First-principles data

Calculations on Sb on the La site (Sb_{La}) in hexagonal lanthana (charge +1, spin 1/2, about C3v symmetry, nucleus: Sb with 4 O at 1.99 Å, part of the defect and with the most spin) with HSE06 (remark: this charge is never the stable one; the isotropic part lacks core polarization) yield a ¹²¹Sb principal hyperfine coupling constant of smallest magnitude of 7623 MHz, a ¹²¹Sb principal hyperfine coupling constant of intermediate magnitude of 7623 MHz and a largest-magnitude principal value of the ¹²¹Sb hyperfine tensor of 8216 MHz.